Relaxed structures from a DFT study of N on As's site at the As core of the 90° Shockley partial in GaAs (F-43m)

They can include metastable forms and reference structures, such as a clean host or a free molecule. Learned potentials proposed many of the starting structures, and made any amorphous part.

The defect in the dipole's cell (As287Ga288N, charge -2), relaxed in r2SCAN:
576
Lattice="19.6274 -19.6999 0.0151 21.968 19.6999 -0.0305 0 0 16.0337" pbc="T T T"
Ga 22.717 -15.992 0.01
As 22.622 -13.534 0.009
Ga 17.995 -12.71 0.009
Ga 24.903 -12.669 0.004
As 10.974 -10.268 0.016
As 17.969 -10.249 0.009
As 24.878 -10.227 0.006
Ga 20.29 -9.431 0.008
As 20.328 -6.974 0.012
As 27.206 -6.977 0.003
Ga 29.512 -6.174 0.024
Ga 8.593 -6.116 0.016
Ga 15.701 -6.139 0.005
Ga 22.647 -6.148 0.009
As 8.501 -3.657 0.018
As 15.833 -3.681 0.003
As 22.806 -3.697 -0.005
Ga 3.802 -2.866 0.011
Ga 18.197 -2.87 0.011
As 18.531 -0.425 0.01
As 25.393 -0.428 -0.009
Ga 1.11 0.416 0.018
Ga 20.855 0.418 -0.003
As 35.436 2.817 -0.007
As 21.141 2.867 0.006
As 14.355 3.011 -0.005
Ga 30.546 3.544 0.036
Ga 23.479 3.693 0.003
Ga 16.642 3.752 0.005
As 30.591 6.057 0.012
As 16.709 6.186 0.006
As 23.584 6.152 0.003
Ga 32.922 6.932 -0.014
Ga 19.004 6.991 0.001
Ga 25.918 6.963 0.007
As 19.02 9.438 -0.002
As 25.947 9.428 -0.001
Ga 14.421 10.218 0.015
Ga 21.319 10.262 -0.008
Ga 28.274 10.253 0.005
As 14.397 12.649 0.048
As 21.275 12.717 -0.018
As 28.245 12.721 -0.01
Ga 23.578 13.539 -0.017
As 3.451 -0.413 0.076
Ga 7.907 0.405 0.059
Ga 31.839 -3.052 0.166
Ga 13.885 0.628 0.276
As 32.364 -0.656 0.611
Ga 11.641 0.619 1.308
As 34.669 -0.612 1.702
Ga 12.177 -6.049 1.945
As 12.243 -3.565 1.857
As 28.716 -0.47 1.939
As 10.965 2.943 1.897
Ga 8.699 7.023 1.949
As 16.977 -16.819 2.001
Ga 19.278 -15.986 2.012
As 19.166 -13.532 2.011
As 26.042 -13.5 1.992
Ga 14.46 -12.752 2.011
Ga 21.471 -12.712 2.012
As 14.462 -10.265 2.008
As 21.438 -10.258 2.012
As 28.302 -10.249 1.993
Ga 30.611 -9.491 2.002
Ga 9.813 -9.397 2.023
Ga 16.797 -9.433 2.016
Ga 23.74 -9.427 2.013
As 30.6 -7.072 2.013
As 16.841 -6.964 2.023
As 23.771 -6.978 2.013
As 9.827 -6.901 2.014
Ga 19.181 -6.152 2.019
Ga 26.079 -6.169 2.006
As 5.018 -3.671 2.024
As 19.325 -3.694 2.022
As 26.172 -3.719 2.004
Ga 35.083 -3.022 1.976
Ga 21.673 -2.865 2.003
Ga 28.475 -2.923 1.979
Ga 14.69 -2.803 1.989
As 21.934 -0.413 2.02
Ga 17.501 0.409 2.043
Ga 24.274 0.416 1.985
Ga 39.293 0.428 1.969
As 4.234 2.874 1.999
As 17.716 2.866 2.011
As 24.628 2.86 2.006
Ga 27.016 3.63 1.99
Ga 34.136 3.557 1.988
Ga 20.022 3.693 2.015
Ga 6.487 3.76 1.963
Ga 13.204 3.842 1.967
As 27.088 6.111 2.002
As 34.091 6.064 1.986
As 20.127 6.151 2.008
As 13.257 6.265 1.993
Ga 29.437 6.918 2.021
Ga 15.57 6.989 2.008
Ga 22.439 6.979 2.007
As 15.574 9.421 2.014
As 22.47 9.439 2.001
As 29.462 9.415 2.006
Ga 17.864 10.246 2
Ga 24.788 10.261 2.003
As 17.824 12.692 1.99
As 24.758 12.726 1.993
Ga 20.109 13.523 1.987
Ga 27.076 13.566 1.997
As 19.983 15.974 1.962
Ga 22.267 16.811 1.97
As 21.973 19.271 1.985
Ga 32.889 -6.302 2.099
Ga 7.34 -2.79 2.064
As 15.207 -0.39 2.069
Ga 4.647 0.425 2.066
As 31.692 2.738 2.096
As 32.842 -3.88 2.196
As 7.032 -0.334 2.204
Ga 30.988 0.352 2.36
As 11.752 -0.353 3.638
Ga 35.691 0.401 3.824
Ga 11.191 -2.745 3.916
As 38.083 -0.431 3.896
Ga 27.655 0.37 3.941
Ga 9.853 3.812 3.928
As 9.841 6.242 3.947
As 20.435 -16.825 4.016
Ga 22.725 -15.993 4.022
As 15.671 -13.547 4.01
As 22.615 -13.542 4.017
Ga 17.992 -12.72 4.014
Ga 24.905 -12.716 4.012
As 10.979 -10.266 4.022
As 17.969 -10.259 4.015
As 24.863 -10.271 4.014
Ga 27.159 -9.47 4.005
Ga 13.302 -9.389 4.004
Ga 20.288 -9.439 4.016
As 20.331 -6.982 4.019
As 27.156 -7.041 4.014
As 13.325 -6.897 3.985
Ga 29.464 -6.319 4.016
Ga 22.647 -6.153 4.017
Ga 15.683 -6.106 4.026
Ga 8.67 -6.004 4.025
As 29.441 -3.912 4.01
As 36.221 -3.764 4.003
As 22.774 -3.7 4.019
As 15.792 -3.639 4.039
As 8.696 -3.493 4.031
Ga 3.771 -2.88 4.016
Ga 18.186 -2.852 4.032
Ga 25.09 -2.875 4.013
As 3.446 -0.422 4.02
As 25.341 -0.426 4.008
Ga 1.129 0.419 3.998
As 28.15 2.804 4.033
As 35.409 2.847 3.974
As 14.274 2.89 3.963
As 21.154 2.866 4.019
As 7.57 3.003 3.993
Ga 16.578 3.683 4.007
Ga 23.492 3.693 4.013
Ga 37.743 3.692 3.967
As 16.677 6.136 4.01
As 23.596 6.156 4.01
Ga 32.935 6.935 3.999
Ga 12.132 7.031 4.007
Ga 18.977 6.962 4.009
Ga 25.936 6.961 4.008
As 19.004 9.416 4.003
As 25.971 9.439 4.002
As 12.122 9.454 4.013
Ga 14.436 10.193 4.03
Ga 21.304 10.248 4.003
Ga 28.301 10.29 4.002
As 21.266 12.704 3.994
As 28.304 12.779 3.995
Ga 16.683 13.488 4.003
Ga 23.567 13.528 3.993
As 23.44 15.983 3.982
Ga 18.838 16.815 3.964
As 18.511 -0.406 4.097
Ga 14.05 0.412 4.055
Ga 20.856 0.414 4.056
Ga 30.573 3.584 4.101
As 30.594 6.08 4.056
As 14.423 12.616 4.058
Ga 31.661 -3.058 4.197
Ga 8.069 0.614 4.293
As 31.15 -0.653 4.693
Ga 10.306 0.608 5.333
As 28.888 -0.628 5.805
As 34.806 -0.481 5.874
Ga 39.238 0.413 5.923
As 10.935 2.934 5.912
As 16.951 -16.828 6.009
Ga 19.262 -15.999 6.018
As 19.156 -13.541 6.022
As 26.04 -13.498 6.03
Ga 14.503 -12.706 6.016
Ga 21.464 -12.721 6.023
As 21.43 -10.265 6.023
As 28.305 -10.25 6.01
As 14.484 -10.235 6.006
Ga 30.606 -9.466 6.038
Ga 9.815 -9.398 6.026
Ga 16.816 -9.421 6.019
Ga 23.732 -9.437 6.018
As 16.859 -6.96 6.016
As 23.761 -6.989 6.025
As 30.597 -7.043 6.044
As 9.826 -6.903 6.027
Ga 26.07 -6.198 6.027
Ga 12.174 -6.051 6.009
Ga 19.197 -6.149 6.025
As 26.141 -3.754 6.033
As 4.993 -3.701 6.011
As 19.346 -3.695 6.03
As 12.23 -3.561 6.008
Ga 28.442 -3.025 6.046
Ga 21.696 -2.866 6.044
Ga 35.065 -2.944 5.995
Ga 7.3 -2.811 6.014
As 21.994 -0.418 6.044
Ga 24.32 0.422 6.039
As 4.23 2.879 6.015
As 17.692 2.866 6.02
As 24.627 2.869 6.028
Ga 13.223 3.736 5.981
Ga 20.013 3.685 6.017
Ga 26.998 3.652 6.03
Ga 34.229 3.675 6.021
Ga 6.494 3.762 6.022
As 20.12 6.146 6.014
As 27.085 6.127 6.024
As 34.152 6.145 6.002
As 13.243 6.189 6.008
Ga 8.704 7.014 5.969
Ga 15.552 6.955 6.016
Ga 22.436 6.97 6.012
Ga 29.424 6.957 6.037
As 15.572 9.39 6.028
As 22.467 9.43 6.006
As 29.456 9.44 6.015
Ga 17.861 10.227 6.009
Ga 24.785 10.247 6.003
As 17.83 12.673 6.001
As 24.748 12.71 5.996
Ga 20.108 13.53 5.995
Ga 27.063 13.543 5.993
As 19.982 15.987 5.986
Ga 22.268 16.823 5.988
As 21.97 19.284 5.963
Ga 32.898 -6.297 6.067
As 32.858 -3.871 6.124
Ga 14.646 -2.775 6.062
As 6.75 -0.398 6.098
Ga 4.47 0.415 6.057
Ga 17.322 0.42 6.091
As 31.907 2.806 6.113
As 14.925 -0.322 6.207
Ga 32.565 0.413 6.351
As 10.197 -0.381 7.642
Ga 10.813 -2.771 7.915
Ga 35.905 0.361 7.879
Ga 9.869 3.786 7.932
As 20.425 -16.824 8.026
Ga 22.716 -15.992 8.028
As 15.676 -13.535 8.025
As 22.621 -13.534 8.028
Ga 17.996 -12.71 8.03
Ga 24.903 -12.669 8.021
As 10.98 -10.256 8.034
As 17.972 -10.247 8.029
As 24.878 -10.227 8.024
Ga 13.312 -9.416 8.015
Ga 20.294 -9.428 8.031
Ga 27.18 -9.414 8.012
As 20.336 -6.969 8.034
As 27.208 -6.974 8.035
As 13.355 -6.94 7.992
Ga 8.593 -6.116 8.033
Ga 15.706 -6.135 8.022
Ga 22.659 -6.142 8.036
As 36.177 -3.783 8.015
As 8.5 -3.658 8.034
As 15.839 -3.677 8.019
Ga 3.801 -2.866 8.029
Ga 18.204 -2.865 8.03
As 18.544 -0.421 8.034
As 25.529 -0.426 7.983
As 38.217 -0.439 7.961
Ga 27.943 0.332 8.019
Ga 1.102 0.415 8.035
Ga 20.874 0.417 8.033
As 28.204 2.798 8.018
As 35.436 2.811 8.005
As 7.627 2.888 8.004
As 21.145 2.869 8.026
As 14.354 3.012 8.014
Ga 23.482 3.694 8.029
Ga 37.741 3.701 7.999
Ga 16.64 3.754 8.024
As 30.602 6.092 8.031
As 9.835 6.222 7.971
As 16.707 6.188 8.026
As 23.585 6.153 8.021
Ga 32.937 6.949 8.01
Ga 12.123 7.027 8.013
Ga 19.002 6.993 8.018
Ga 25.92 6.959 8.025
As 19.019 9.44 8.017
As 25.948 9.425 8.014
As 12.107 9.467 8.042
Ga 14.427 10.192 8.029
Ga 21.318 10.264 8.009
Ga 28.273 10.254 8.021
As 14.41 12.615 8.047
As 21.274 12.719 8.002
As 28.245 12.722 8.007
Ga 16.677 13.479 7.998
Ga 23.578 13.54 8.001
As 23.464 15.997 7.991
Ga 18.809 16.796 7.996
Ga 29.52 -6.18 8.051
As 22.829 -3.686 8.058
As 29.546 -3.739 8.143
Ga 25.179 -2.865 8.077
As 3.445 -0.413 8.095
Ga 7.907 0.405 8.078
Ga 30.598 3.599 8.082
Ga 31.867 -3.042 8.18
Ga 13.882 0.629 8.295
As 32.408 -0.637 8.572
Ga 11.639 0.618 9.326
As 34.678 -0.613 9.748
As 12.241 -3.564 9.872
As 10.965 2.941 9.917
As 16.974 -16.82 10.024
Ga 19.276 -15.985 10.032
As 19.169 -13.53 10.031
As 26.046 -13.489 10.012
Ga 14.464 -12.749 10.03
Ga 21.475 -12.707 10.031
As 14.466 -10.262 10.026
As 21.447 -10.252 10.032
As 28.301 -10.229 10.016
Ga 9.816 -9.395 10.044
Ga 16.8 -9.43 10.034
Ga 23.751 -9.417 10.035
As 16.844 -6.96 10.041
As 23.783 -6.969 10.038
As 9.827 -6.899 10.032
Ga 19.185 -6.147 10.038
Ga 26.087 -6.149 10.046
Ga 12.177 -6.049 9.962
As 5.019 -3.67 10.041
As 19.324 -3.688 10.045
Ga 35.009 -3.029 10.042
Ga 21.67 -2.854 10.039
Ga 14.687 -2.804 10.002
As 22.004 -0.408 10.032
Ga 24.384 0.41 10.02
Ga 39.268 0.424 9.986
As 4.236 2.88 10.017
As 17.715 2.869 10.028
As 24.647 2.863 10.023
Ga 27.028 3.639 10.039
Ga 34.139 3.556 10.011
Ga 20.021 3.698 10.031
Ga 6.489 3.768 9.982
Ga 13.206 3.836 9.991
As 27.095 6.118 10.021
As 34.099 6.066 10.004
As 20.127 6.154 10.023
As 13.263 6.257 10.025
Ga 29.441 6.93 10.048
Ga 8.701 7.037 9.972
Ga 15.573 6.991 10.031
Ga 22.439 6.982 10.024
As 15.577 9.423 10.039
As 22.471 9.442 10.017
As 29.462 9.424 10.024
Ga 17.865 10.248 10.021
Ga 24.788 10.264 10.017
As 17.82 12.694 10.016
As 24.758 12.728 10.009
Ga 20.105 13.526 10.007
Ga 27.076 13.567 10.015
As 19.987 15.977 9.993
Ga 22.268 16.815 9.992
As 21.958 19.275 9.998
Ga 30.581 -9.409 10.067
As 30.553 -6.96 10.109
Ga 32.885 -6.337 10.07
As 26.284 -3.711 10.101
Ga 7.34 -2.789 10.081
As 28.855 -0.551 10.104
As 15.206 -0.392 10.083
Ga 4.645 0.428 10.083
Ga 17.499 0.412 10.058
As 31.707 2.757 10.115
As 32.774 -3.95 10.212
As 7.029 -0.333 10.222
Ga 28.668 -3.052 10.374
Ga 31.109 0.351 10.37
As 11.752 -0.355 11.655
Ga 11.19 -2.746 11.933
As 38.081 -0.426 11.93
Ga 35.672 0.378 11.89
Ga 9.854 3.816 11.945
As 20.442 -16.814 12.033
Ga 22.734 -15.976 12.039
As 15.669 -13.55 12.029
As 22.634 -13.519 12.034
Ga 17.99 -12.72 12.033
Ga 24.927 -12.673 12.03
As 10.98 -10.27 12.04
As 17.97 -10.258 12.033
As 24.91 -10.215 12.033
Ga 13.3 -9.391 12.022
Ga 20.291 -9.436 12.034
Ga 27.215 -9.373 12.025
As 20.334 -6.978 12.036
As 13.323 -6.899 12.002
As 27.25 -6.912 12.04
Ga 15.68 -6.107 12.042
Ga 22.651 -6.143 12.038
Ga 8.671 -6.003 12.043
As 36.199 -3.757 12.035
As 22.785 -3.692 12.039
As 8.697 -3.493 12.048
Ga 3.775 -2.877 12.033
Ga 18.17 -2.849 12.044
As 3.441 -0.419 12.034
As 25.446 -0.426 12.046
Ga 1.123 0.426 12.011
As 35.4 2.834 11.999
As 14.28 2.881 11.979
As 21.156 2.869 12.029
As 7.571 3.008 12.009
Ga 16.579 3.686 12.025
Ga 23.495 3.693 12.029
Ga 37.729 3.686 11.99
As 16.68 6.14 12.031
As 9.843 6.249 11.964
As 23.598 6.158 12.022
Ga 32.935 6.93 12.02
Ga 12.129 7.046 12.024
Ga 18.98 6.963 12.026
Ga 25.934 6.972 12.022
As 19.007 9.416 12.021
As 25.971 9.447 12.016
As 12.122 9.476 12.03
Ga 21.306 10.249 12.02
Ga 28.302 10.292 12.022
As 21.266 12.705 12.011
As 28.305 12.781 12.012
Ga 16.664 13.496 12.022
Ga 23.567 13.53 12.009
As 23.445 15.985 11.999
Ga 18.82 16.824 11.985
Ga 29.475 -5.827 12.059
N 29.501 -3.802 12.064
As 15.782 -3.639 12.053
Ga 31.396 -3.136 12.139
Ga 25.108 -2.87 12.055
As 32.183 -0.855 12.123
As 18.519 -0.405 12.1
Ga 27.823 0.342 12.143
Ga 14.05 0.405 12.07
Ga 20.869 0.417 12.051
As 28.159 2.807 12.063
Ga 30.562 3.584 12.122
As 30.597 6.081 12.073
Ga 14.438 10.215 12.051
As 14.402 12.634 12.074
Ga 8.069 0.617 12.308
Ga 10.307 0.609 13.348
Ga 28.629 -2.961 13.744
Ga 39.246 0.412 13.944
As 10.937 2.934 13.926
As 16.951 -16.828 14.027
Ga 19.261 -15.997 14.034
As 19.161 -13.538 14.038
As 26.046 -13.485 14.045
Ga 14.485 -12.724 14.032
Ga 21.469 -12.714 14.039
As 21.44 -10.258 14.038
As 14.475 -10.248 14.022
As 28.31 -10.227 14.024
Ga 9.814 -9.4 14.043
Ga 16.807 -9.429 14.034
Ga 23.744 -9.421 14.032
Ga 30.585 -9.381 14.009
As 16.851 -6.966 14.032
As 23.774 -6.975 14.04
As 9.826 -6.904 14.044
As 30.569 -6.929 14.002
Ga 19.188 -6.153 14.037
Ga 26.077 -6.154 14.031
Ga 12.172 -6.052 14.026
As 4.995 -3.7 14.028
As 19.323 -3.698 14.036
As 26.276 -3.726 14.001
As 12.228 -3.563 14.026
Ga 21.664 -2.865 14.039
Ga 34.989 -2.896 13.979
Ga 7.301 -2.809 14.03
As 29.112 -0.558 13.994
As 21.979 -0.419 14.042
As 34.793 -0.444 13.978
Ga 24.306 0.417 14.023
As 4.234 2.886 14.031
As 17.694 2.864 14.034
As 24.625 2.868 14.037
Ga 34.185 3.623 14.037
Ga 13.227 3.73 13.992
Ga 20.015 3.684 14.029
Ga 26.994 3.676 14.043
Ga 6.497 3.772 14.037
As 20.123 6.145 14.029
As 27.079 6.144 14.036
As 34.134 6.108 14.021
As 13.25 6.182 14.009
Ga 8.709 7.031 13.981
Ga 15.553 6.966 14.034
Ga 22.438 6.969 14.026
As 15.571 9.405 14.049
As 22.468 9.43 14.022
As 29.456 9.438 14.033
Ga 17.863 10.229 14.025
Ga 24.785 10.249 14.02
As 17.826 12.674 14.013
As 24.749 12.711 14.012
Ga 20.104 13.531 14.01
Ga 27.064 13.544 14.01
As 19.985 15.987 13.993
Ga 22.27 16.825 14.001
As 21.977 19.287 13.983
Ga 32.89 -6.256 14.1
As 32.764 -3.844 14.086
Ga 14.642 -2.777 14.08
As 6.75 -0.397 14.112
Ga 4.47 0.42 14.07
Ga 17.323 0.419 14.098
As 31.856 2.733 14.111
Ga 29.424 6.953 14.055
As 14.926 -0.325 14.221
Ga 32.359 0.28 14.253
As 10.198 -0.381 15.657
Ga 27.768 0.268 15.841
Ga 10.813 -2.77 15.933
Ga 35.948 0.385 15.907
Ga 9.87 3.787 15.944
As 20.427 -16.824 16.041
As 15.674 -13.533 16.039
Ga 13.305 -9.424 16.029
Ga 27.179 -9.415 16.03
As 13.351 -6.946 16.009
As 36.168 -3.783 15.97
As 29.533 -3.742 15.966
Ga 25.145 -2.867 16
As 38.241 -0.439 15.994
As 28.149 2.754 16.008
As 7.628 2.889 16.017
Ga 37.739 3.707 16.012
As 9.837 6.223 15.98
Ga 12.125 7.028 15.997
As 12.109 9.468 15.992
Ga 16.673 13.482 16.009
As 23.465 15.995 16.004
Ga 18.803 16.794 15.992
